amorphous SiO2 surface bearing 4.1 OH groups per nm², (cyclopentadienyl)tris(dimethylamido)hafnium adsorbed on a full inhibitor layer of acetic acid (bound by AcOH + OH* → C2H3O2* + H2O; 3.4 per nm²), A = 1.45 nm² per cell by transition-state theory on ωB97M-V//r²SCAN+rVV10 (remark: not checked against measurements; one patch of a glass that a learned potential made; the slab has a lower form; with estimated vibrations) -> Arrhenius desorption activation energy of the intact molecule at 250 °C 0.75 eV, base-10 logarithm of the rate constant for desorption of the intact molecule in s⁻¹ at 150 °C 10.1, base-10 logarithm of the rate constant for desorption of the intact molecule in s⁻¹ at 250 °C 11.9, base-10 logarithm of the rate constant for desorption of the intact molecule in s⁻¹ at 350 °C 13.0